DFT results

Q: What does the study of adsorption in HSE06 (starting from r²SCAN's structures) give for the Sc2AlTe (010) surface (space group No. 63)?
A: The HSE06 ΔE_ads(O) is 0.13 eV.

Task: estimate the r²SCAN+rVV10 result for La8CoNi3 (space group No. 6).
Answer: modulus of rigidity (G) 13 GPa and tensile modulus 35 GPa